Li2HOI (Pnma), (001) surface, 13.0 Å film by HSE06@PBE => valence band maximum below the vacuum level 6.52 eV
Ga2PAs (P3m1), (11-20) surface, 7.8 Å film by HSE06@PBE => valence band maximum below the vacuum level 5.72 eV